HSE predicts that Ca₂CuF₈ (space group C2/m, no. 12) (biaxial ε_∥ = +1%, (010) plane) has a magnetic moment of 0.1 μB per atom.
r2SCAN+rVV10 predicts that Pt2NiCo3 (space group C2/m) has a magnetic moment of 1.2 μB per atom.
HSE gives Ni2GeO4 (space group Fd-3m) (at 7.5 GPa) a magnetic moment of 0.6 μB per atom.
PBEsol+SOC gives VCuCd2 (space group P4/mmm) (remark: not the ground state) a magnetic moment of 0.5 μB per atom.